Cr3CP (Cmcm), spins ferromagnetic; rev-vdW-DF2; density of states N(E) averaged over approximately EF ± 0.4 eV 1.032 states/eV per atom; spin polarization near the Fermi level -0.38 %; largest on-site spin moment 0.305 Bohr magnetons
Ge6 Mg1 (Cmcm, No. 63); PBEsol; density of states N(E) averaged over approximately EF ± 0.4 eV 0.322 states/eV per atom
C1 Ge3 Si2 (P3m1, No. 156); OFR2; density of states N(E) averaged over approximately EF ± 0.4 eV 0.127 states/eV per atom
Sn2Pt3S5Se5 (P3m1), at 4 GPa; TPSS; density of states N(E) averaged over approximately EF ± 0.4 eV 0.140 states/eV per atom
TaRu4Al3 (Cmmm); PBEsol (remark: doubtful); density of states N(E) averaged over approximately EF ± 0.4 eV 0.531 states/eV per atom
B1 Mn2 (Fddd, No. 70), shear strain of +3.6% between the [001] and [100] directions; rVV10; density of states N(E) averaged over approximately EF ± 0.4 eV 0.992 states/eV per atom
TiAl3-type VPt3, spins antiparallel between neighbouring (001) planes; r2SCAN; density of states N(E) averaged over approximately EF ± 0.4 eV 0.865 states/eV per atom; largest on-site spin moment 1.273 Bohr magnetons; vs measured: VPt3 (phase not stated): ordered moment 1 μB (for V, 1.7 K, atomically ordered)
AgGe2Te3 (C2/c), +1% biaxial strain in the (010) plane; LDA; density of states N(E) averaged over approximately EF ± 0.4 eV 0.459 states/eV per atom
Ge1 Ir2 Ni2 Si1 (P4/mmm, No. 123); LDA; density of states N(E) averaged over approximately EF ± 0.4 eV 0.662 states/eV per atom
Mo1 N6 W5 (P3m1, No. 156); rev-vdW-DF2; density of states N(E) averaged over approximately EF ± 0.4 eV 0.671 states/eV per atom
Ni3 Pt5 Si4 (I-42m, No. 121), I-42m atomic arrangement with 42% mixed pairs; PBEsol; density of states N(E) averaged over approximately EF ± 0.4 eV 0.403 states/eV per atom; E − E(I-42m order, 75% unlike pairs) 19.56 meV atom⁻¹
Ti2ZrMoS8 (P2/m), -2.25% uniaxial strain along [100], other dimensions held; r2SCAN+rVV10; density of states N(E) averaged over approximately EF ± 0.4 eV 0.299 states/eV per atom; spin polarization near the Fermi level 29.39 %; largest on-site spin moment 1.275 Bohr magnetons